Simulation summary

formula  symmetry  system  method  total magnetic moment per atom [μB/atom]
Fe2Ni5  C2/m, No. 12  +4.5% biaxial strain in the (001) plane, other dimensions held  DFT (PBE)  1.26
Li2CuW2O8  P-1  -  r2SCAN meta-GGA  0.08
MgFeO2  R-3m  +0.8% biaxial strain in the (0001) plane  DFT (PBE)  1.00
Sr2RuNbO6  P4/mmm, No. 123  -  r2SCAN meta-GGA  0.10